First-principles data

We ran rev-vdW-DF2//r²SCAN+rVV10 on the reaction O-[C5H13O2Si]* + HfCl4 → O-HfCl3* + [C5H13O2Si]Cl at a full inhibitor layer of trimethoxy(propyl)silane (bound by Si(nPr)(OMe)3 + H* → SiC5H13O2* + CH4O; 2.8 per nm²), less one molecule per cell, on amorphous SiO2 with 4.1 OH per nm² (1.45 nm² cell) (remark: not checked against measurements; an unconfirmed saddle; one patch of a glass that a learned potential made; the slab has a lower form) and found that its E$_{TS}$ relative to the separated reactants is 1.05 eV and its activation barrier from the adsorbed state is 2.09 eV.
When the reaction Ru(tmm)(CO)3 → Ru(CO)3* + tmm* (Ru(tmm)(CO)3 = tricarbonyl(trimethylenemethane)ruthenium) at a full inhibitor layer of 1-octanethiol (bound by OctSH → C8H17S* + ½ H2; 6.1 per nm²), less one molecule per cell, on Cu (111), bare (supercell area of 1.48 nm²) is calculated with r²SCAN+rVV10 (remark: not checked against measurements; from a constrained structure, not a true saddle; the inhibitors move aside, over an unknown barrier), the E$_{TS}$ relative to the separated reactants is 2.80 eV, the activation barrier from the adsorbed state is 3.38 eV and the shift of the transition-state energy by the inhibitor, inhibited less uninhibited surface, each at its best site is 3.33 eV.
We ran optB88-vdW//r²SCAN+rVV10 on the reaction [C4H9N]H* + Hf(NMe2)4 → [C4H9N]Hf(NMe2)3* + HNMe2 (Hf(NMe2)4 = tetrakis(dimethylamido)hafnium) at a full inhibitor layer of butylamine (bound by BuNH2 + OH* → C4H10N* + H2O; 4.2 per nm²) on amorphous HfO2 with 6.7 OH per nm² (1.19 nm² cell) (remark: not checked against measurements; one patch of a glass that a learned potential made) and found that its E$_{TS}$ relative to the separated reactants is 1.33 eV, its activation barrier from the adsorbed state is 2.36 eV, its ΔE$_{rxn}$ (separated reactants → adsorbed products) is 0.40 eV and its reaction energy between isolated reactants and isolated products is 0.20 eV.
We ran rev-vdW-DF2//r²SCAN+rVV10 on the reaction [C5H14NSi]* + SiH2(NEt2)2 → NEt2* + [C5H14NSi]SiH2(NEt2)* (SiH2(NEt2)2 = bis(diethylamino)silane) at a full inhibitor layer of (dimethylamino)trimethylsilane (bound by SiMe3(NMe2) → SiC5H14N* + ½ H2; 2.0 per nm²) on bare W(110) (1.48 nm² cell) (remark: not checked against measurements; from a constrained structure, not a true saddle) and found that its E$_{TS}$ relative to the separated reactants is 3.35 eV and its activation barrier from the adsorbed state is 3.92 eV.
We ran r²SCAN+rVV10 on the reaction N-H* + Hf(OtBu)4 → N-Hf(OtBu)3* + tBuOH (Hf(OtBu)4 = tetrakis(tert-butoxo)hafnium) at a full inhibitor layer of acetylacetone (enol) (bound by Hacac + NH2* → C5H7O2* + NH3; 3.4 per nm²) on amorphous Si$_{3}$N$_{4}$, surface groups: 4.3 NH$_{2}$/nm² + 4.3 NH/nm² (supercell area of 1.16 nm²) (remark: not checked against measurements; from a constrained structure, not a true saddle; its edge-sharing tetrahedra may be unusually reactive; one patch of a glass that a learned potential made; other bonds change too; the slab has a lower form) and found that its E$_{TS}$ relative to the separated reactants is 6.95 eV and its shift of the transition-state energy by the inhibitor, inhibited less uninhibited surface, each at its best site is 7.93 eV.
When the reaction Mo(cht)(CO)3 → Mo(cht)(CO)2* + CO* (Mo(cht)(CO)3 = tricarbonyl(cycloheptatriene)molybdenum) at a full inhibitor layer of 3-hexyne (bound by hexyne → C6H9* + ½ H2; 3.3 per nm²) on bare Mo(110) (1.54 nm² cell) is calculated with rev-vdW-DF2//r²SCAN+rVV10 (remark: not checked against measurements; a spectator ligand has slipped on or left its metal; an unconfirmed saddle), the E$_{TS}$ relative to the separated reactants is 1.86 eV, the activation barrier from the adsorbed state is 2.45 eV and the shift of the transition-state energy by the inhibitor, inhibited less uninhibited surface, each at its best site is 6.80 eV.
When the reaction [C6H5S]* + MoCl5 → Cl* + [C6H5S]MoCl4 at a full inhibitor layer of benzenethiol (bound by PhSH + OH* → C6H5S* + H2O; 2.7 per nm²), less one molecule per cell, on a-Al$_{2}$O$_{3}$ with a surface OH coverage of 7.2 per nm² (supercell area of 1.11 nm²) is calculated with r²SCAN+rVV10 (remark: not checked against measurements; an unconfirmed saddle; one patch of a glass that a learned potential made; the slab has a lower form), the E$_{TS}$ relative to the separated reactants is -1.13 eV and the activation barrier from the adsorbed state is 0.56 eV.
When the reaction RuO4 → RuO3* + O* at a full inhibitor layer of thiophene (bound by thiophene → C4H4S*; 2.5 per nm²) on bare Ru(0001) (1.57 nm² cell) is calculated with r²SCAN+rVV10 (remark: not checked against measurements; an unconfirmed saddle), the E$_{TS}$ relative to the separated reactants is -2.63 eV, the activation barrier from the adsorbed state is 0.36 eV and the shift of the transition-state energy by the inhibitor, inhibited less uninhibited surface, each at its best site is 2.63 eV.
When the reaction [C5HF6O2]* + MoO2Cl2 → Cl* + [C5HF6O2]MoO2Cl* at a full inhibitor layer of hexafluoroacetylacetone (enol) (bound by Hhfac → C5HO2F6* + ½ H2; 2.8 per nm²) on TiN(100) (clean surface) (supercell area of 1.78 nm²) is calculated with r²SCAN+rVV10 (remark: not checked against measurements; its electronic state is in doubt), the E$_{TS}$ relative to the separated reactants is 1.45 eV and the activation barrier from the adsorbed state is 1.86 eV.
When the reaction La-O + H2O → La-OH + H-O of one molecule with one La-O bond in amorphous La2Si2O7 (at one 2.75 Å bond picked for a low transition state, with the attacked La bonded to 8 O, and the leaving O to 1 Si and 2 La at angles of 92° and 98° to the bond) is calculated with rev-vdW-DF2 on r²SCAN+rVV10 geometries (remark: barely checked against measurements; a learned potential made the glass; other bonds change too; probably about 0.2 eV too low, to judge by coupled cluster on molecules; the search is unsure in glasses with a metal; the attacked bond doesn't fully break; the product is barely a minimum), the E(TS) − E(free molecule) − E(empty glass) is -0.60 eV and the barrier to reaction from the molecule's energetically most favourable state beside the bond is 0.14 eV.